With LDA, we obtain for polar orthorhombic (Pca21) ZrO2 with Al on 12.5% of the cation sites, Ge on 6.25% of the cation sites and compensating vacancies on 3.12% of the O sites (stress-free, one quasi-random Zr26Al4Ge2O62 cell, single domain, axis 1 the long one and 3 along the polarization as counted from fluorite) (remark: not checked against measurements; the polar phase is strongly distorted) a stress-form piezoelectric constant (e33) of -1.59 C m⁻², a stress-form piezoelectric constant (e31) of 0.05 C m⁻², a stress-form piezoelectric constant (e32) of -1.16 C m⁻², a stress-form piezoelectric constant (e15) of 0.28 C m⁻² and a stress-form piezoelectric constant (e24) of 1.18 C m⁻².

With r2SCAN+rVV10, we obtain for polar orthorhombic ZrO2 (space group 29) with a cation-site Ce fraction of 6.25% (Zr30Ce2O64 SQS (one configuration), (111) film, in-plane strain -3% biaxial, single domain, long axis labelled 1, polarization axis labelled 3 with its sense taken from the fluorite parent) (remark: not checked against measurements) a stress-form piezoelectric constant (e33) of -2.95 C m⁻², a stress-form piezoelectric constant (e31) of -1.19 C m⁻², a stress-form piezoelectric constant (e32) of -2.39 C m⁻², a stress-form piezoelectric constant (e15) of -0.08 C m⁻² and a stress-form piezoelectric constant (e24) of 0.85 C m⁻².

Calculations on wurtzite AlN with Sr on 12.5% of the cation sites and Ti on 12.5% of the cation sites (stress-free, one quasi-random Al36Sr6Ti6N48 cell, single domain) with LDA (remark: not checked against measurements) yield a stress-form piezoelectric constant (e33) of 1.44 C m⁻², a stress-form piezoelectric constant (e31) of -0.51 C m⁻², a stress-form piezoelectric constant (e15) of -0.37 C m⁻² and an effective e31 of a clamped film of -1.11 C m⁻².

Calculations on Pca2₁ Hf0.5Zr0.5O2 with 6.25% La on cation sites, compensated by vacancies on 1.56% of O sites (Hf15Zr15La2O63 SQS (one configuration), (001) film, in-plane strain 0% biaxial, single domain, long axis labelled 1, polarization axis labelled 3 with its sense taken from the fluorite parent) with LDA (remark: not checked against measurements) yield a stress-form piezoelectric constant (e33) of -1.66 C m⁻², a stress-form piezoelectric constant (e31) of -1.17 C m⁻², a stress-form piezoelectric constant (e32) of -1.56 C m⁻², a stress-form piezoelectric constant (e15) of -0.18 C m⁻² and a stress-form piezoelectric constant (e24) of 0.69 C m⁻².

Calculations on Y:ZrO2 (polar Pca2_1, 12.5% cation substitution, dopants clustered on adjacent sites, compensating vacancies on 3.12% of O sites) (cell and ions relaxed to zero stress, Zr28Y4O62 cell, single-domain state, 1 along the long axis, 3 along P measured from the fluorite phase) with r2SCAN (remark: not checked against measurements; the polar phase is strongly distorted) yield a stress-form piezoelectric constant (e33) of -0.05 C m⁻², a stress-form piezoelectric constant (e31) of -0.57 C m⁻², a stress-form piezoelectric constant (e32) of -1.04 C m⁻², a stress-form piezoelectric constant (e15) of 0.12 C m⁻² and a stress-form piezoelectric constant (e24) of 0.87 C m⁻².

Calculations on Sr/Ti co-substituted wurtzite GaN with cation-site fractions of 12.5% Sr and 12.5% Ti (zero stress, single Ga36Sr6Ti6N48 SQS, monodomain state) with HSE06 (remark: not checked against measurements) yield a stress-form piezoelectric constant (e33) of 0.84 C m⁻², a stress-form piezoelectric constant (e31) of -0.24 C m⁻², a stress-form piezoelectric constant (e15) of -0.25 C m⁻² and an effective e31 of a clamped film of -0.54 C m⁻².

With PBEsol, we obtain for hexagonal wurtzite ZnO containing magnesium on 50% of cation sites, arranged as whole columns along [0001] (Zn24Mg24O48 supercell, zero stress, monodomain) (remark: not checked against measurements) a stress-form piezoelectric constant (e33) of 1.45 C m⁻², a stress-form piezoelectric constant (e31) of -0.63 C m⁻², a stress-form piezoelectric constant (e15) of -0.46 C m⁻² and an effective e31 of a clamped film of -1.44 C m⁻².

Calculations on ferroelectric Pca21-phase Hf0.5Zr0.5O2 with uncompensated V_O (1.56% of O sites) (Hf16Zr16O63 SQS (one configuration), (001) film, in-plane strain -2% biaxial, single domain, long axis labelled 1, polarization axis labelled 3 with its sense taken from the fluorite parent) with LDA (remark: not checked against measurements) yield a stress-form piezoelectric constant (e33) of -1.26 C m⁻², a stress-form piezoelectric constant (e31) of -0.68 C m⁻², a stress-form piezoelectric constant (e32) of -1.60 C m⁻², a stress-form piezoelectric constant (e15) of 0.01 C m⁻² and a stress-form piezoelectric constant (e24) of 0.89 C m⁻².

Calculations on Pca2₁ ZrO2 with 6.25% Y on cation sites, compensated by vacancies on 1.56% of O sites (Zr30Y2O63 SQS (one configuration), (001) film, in-plane strain +2% biaxial, single domain, long axis labelled 1, polarization axis labelled 3 with its sense taken from the fluorite parent) with LDA (remark: not checked against measurements) yield a stress-form piezoelectric constant (e33) of -2.13 C m⁻², a stress-form piezoelectric constant (e31) of -1.82 C m⁻², a stress-form piezoelectric constant (e32) of -1.76 C m⁻², a stress-form piezoelectric constant (e15) of -0.35 C m⁻² and a stress-form piezoelectric constant (e24) of 0.61 C m⁻².

Calculations on yttrium-doped wurtzite Al0.67Sc0.33N (16.7% of cation sites) ((0001) film, -2% epitaxial strain, one Al24Sc16Y8N48 SQS supercell, single-domain state) with PBEsol (remark: not checked against measurements) yield a stress-form piezoelectric constant (e33) of 2.49 C m⁻², a stress-form piezoelectric constant (e31) of -0.83 C m⁻², a stress-form piezoelectric constant (e15) of -0.38 C m⁻² and an effective e31 of a clamped film of -2.68 C m⁻².

Calculations on Pca2₁ Hf0.5Zr0.5O2 with 12.5% Sc on cation sites, compensated by vacancies on 3.12% of O sites (Hf14Zr14Sc4O62 SQS (one configuration), (001) film, in-plane strain 0% biaxial, single domain, long axis labelled 1, polarization axis labelled 3 with its sense taken from the fluorite parent) with PBEsol (remark: not checked against measurements; functionals disagree widely) yield a stress-form piezoelectric constant (e33) of -0.60 C m⁻².

With r2SCAN+rVV10, we obtain for polar orthorhombic Hf0.5Zr0.5O2 (space group 29) with a cation-site Ge fraction of 6.25% (Hf15Zr15Ge2O64 SQS (one configuration), (111) film, in-plane strain 0% biaxial, single domain, long axis labelled 1, polarization axis labelled 3 with its sense taken from the fluorite parent) (remark: not checked against measurements) a stress-form piezoelectric constant (e33) of -1.85 C m⁻², a stress-form piezoelectric constant (e31) of -2.48 C m⁻², a stress-form piezoelectric constant (e32) of -1.90 C m⁻², a stress-form piezoelectric constant (e15) of -0.46 C m⁻² and a stress-form piezoelectric constant (e24) of 0.79 C m⁻².

With r2SCAN+rVV10, we obtain for Li/B co-substituted wurtzite ZnO with cation-site fractions of 16.7% Li and 16.7% B (zero stress, single Zn32Li8B8O48 SQS, monodomain state) (remark: not checked against measurements) a stress-form piezoelectric constant (e33) of 1.35 C m⁻², a stress-form piezoelectric constant (e31) of -0.48 C m⁻², a stress-form piezoelectric constant (e15) of -0.38 C m⁻² and an effective e31 of a clamped film of -1.17 C m⁻².

Calculations on indium-doped wurtzite GaN (50% of cation sites) (zero stress, single Ga24In24N48 SQS, monodomain state) with r2SCAN (remark: not checked against measurements) yield a stress-form piezoelectric constant (e33) of 1.01 C m⁻², a stress-form piezoelectric constant (e31) of -0.50 C m⁻², a stress-form piezoelectric constant (e15) of -0.35 C m⁻² and an effective e31 of a clamped film of -0.83 C m⁻².

With r2SCAN, we obtain for polar o-ZrO2 co-doped with cation-site Y (12.5%) and anion-site F (6.25%) (zero stress, single Zr28Y4O60F4 SQS, single domain, axis 1 ∥ long axis, axis 3 ∥ P (fluorite reference)) (remark: not checked against measurements) a stress-form piezoelectric constant (e33) of -1.20 C m⁻², a stress-form piezoelectric constant (e31) of -1.50 C m⁻², a stress-form piezoelectric constant (e32) of -1.47 C m⁻², a stress-form piezoelectric constant (e15) of -0.23 C m⁻² and a stress-form piezoelectric constant (e24) of 0.65 C m⁻².

Calculations on Ca/Ti co-substituted wurtzite Al0.67Sc0.33N with cation-site fractions of 4.17% Ca and 4.17% Ti (zero stress, single Al28Sc16Ti2Ca2N48 SQS, monodomain state) with r2SCAN (remark: not checked against measurements) yield a stress-form piezoelectric constant (e33) of 2.47 C m⁻², a stress-form piezoelectric constant (e31) of -0.65 C m⁻², a stress-form piezoelectric constant (e15) of -0.24 C m⁻² and an effective e31 of a clamped film of -2.30 C m⁻².